the reaction SiH4* → SiH3* + H* on Ru(10-15) precovered with 5.9 Si per nm², 1.35 nm² cell / harmonic transition-state theory on rev-vdW-DF2 (remark: this method missed its lab check on clean surfaces' barriers; it may split as it lands; no saddle was found on the path) / decadic logarithm of the forward rate coefficient in s⁻¹ at 200 °C: 12.6 / decadic logarithm of the forward rate coefficient in s⁻¹ at 300 °C: 12.7 / decadic logarithm of the forward rate coefficient in s⁻¹ at 400 °C: 12.8
TiN(001)/amorphous SiO2/TiN(001) with an excess of 1.7 O atoms nm⁻², Ti atom (bonded to 1 O at 1.92 Å and 4 N at 1.99 to 2.33 Å; 2.3 Å from the defect's centre; 0.3 Å outside the electrode's outer plane) at an N vacancy (in the electrode's outer plane) in a stack / r2SCAN (remark: one small model of the interface) / Bader charge on Ti in the ground state: 1.85 e
monoclinic HfO2 [P21/c], C on O's site next to Si on Hf's site, on the O site with 4 Hf neighbours at a mean 2.20 Å, net spin 0 μB at charge 0 and 1 μB at charge -1 / r2SCAN (remark: it has rearranged away from the named sites; one charge is never the lowest (negative U); a lower electronic state was found; the host also self-traps holes; such energies were too low in their lab check) / vertical emission energy for radiative hole capture at charge state -1: 0.61 eV
Ge(111) whose top-layer Ge atoms each carry one F, etch step (*Ge)3GeF + H2O(g) → (*Ge)3Ge(OH) + HF(g) (H2O replacing F), 1.25 nm² slab cell / transition-state theory on r2SCAN+rVV10 (remark: this method missed its lab check on barriers) / log10 r (r in s⁻¹ per free site) from the gas phase at 1 Torr, 25 °C: 0.0 / log10 r (r in s⁻¹ per free site) from the gas phase at 1 Torr, 250 °C: 0.8 / log10 r (r in s⁻¹ per free site) from the gas phase at 1 Torr, 600 °C: 1.3 / log10 k (k in s⁻¹) at 25 °C, starting from the adsorbed state: 1.5 / log10 k (k in s⁻¹) at 250 °C, starting from the adsorbed state: 5.9 / log10 k (k in s⁻¹) at 600 °C, starting from the adsorbed state: 8.2